Calculated properties

CdI2-type NiO2, uniaxial strain ∥ [0001]: +3%, transverse dimensions constant; rVV10 (remark: doubtful: it relaxed to a cell whose proportions differ from the given one's by over 8%); reciprocal of the direction-averaged inverse hole effective mass 3.434 m₀; total energy per atom referenced to zero strain 1.191 meV/atom; uniaxial stress (tension positive) 1.175 GPa
CsAuF6 [No. 148]; PBEsol (remark: doubtful); reciprocal of the direction-averaged inverse hole effective mass 6.266 m₀
C6H16Al2Cl4N2 [P-1]; LDA; reciprocal of the direction-averaged inverse hole effective mass 2.742 m₀
CaIn2Te4 [No. 97], (001) in-plane biaxial strain of -4.5%, no out-of-plane cell relaxation; r²SCAN; reciprocal of the direction-averaged inverse hole effective mass 0.425 m₀; total energy per atom referenced to zero strain 29.95 meV/atom; mean in-plane stress σ∥ (positive = tensile) -3.433 GPa
SrNiF6 [No. 148]; r²SCAN (remark: doubtful); reciprocal of the direction-averaged inverse hole effective mass 4.207 m₀
In2Si2O7 [No. 11], cell parameters taken from Y2Si2O7; EV93 (remark: doubtful); reciprocal of the direction-averaged inverse hole effective mass 4.878 m₀
CAl4Cl6O [No. 160]; r²SCAN+rVV10 (remark: doubtful); reciprocal of the direction-averaged inverse hole effective mass 1.534 m₀
PbRuO3 [P21/m], at 6 GPa; mBJ; reciprocal of the direction-averaged inverse hole effective mass 0.584 m₀
C8H10N14O4 [No. 2], biaxial ε∥ = -1%, (001) plane; r²SCAN+D4; reciprocal of the direction-averaged inverse hole effective mass 1.750 m₀
C12H16Cl4N2O6Pt [No. 2], external pressure of 2 GPa; HISS (remark: doubtful); reciprocal of the direction-averaged inverse hole effective mass 3.155 m₀
AlGeP [No. 156]; rSCAN; reciprocal of the direction-averaged inverse hole effective mass 0.180 m₀; median optical transition energy E_med 4.561 eV
Hg2Mg4S3Se3 [No. 156]; TASK; reciprocal of the direction-averaged inverse hole effective mass 0.501 m₀
C5BCl2MnO5 [No. 43], external pressure of 3 GPa; optB88-vdW (remark: doubtful); reciprocal of the direction-averaged inverse hole effective mass 6.155 m₀
Ca8Bi3SbO2 [No. 38]; r²SCAN; reciprocal of the direction-averaged inverse hole effective mass 0.242 m₀
ScSiO [R-3m]; vdW-DF2 (remark: doubtful: the gap is so narrow that the bands may be inverted); reciprocal of the direction-averaged inverse hole effective mass 0.979 m₀
CaTl2Se2O8 [No. 166], cell parameters taken from SrTl2Se2O8; r²SCAN; reciprocal of the direction-averaged inverse hole effective mass 1.917 m₀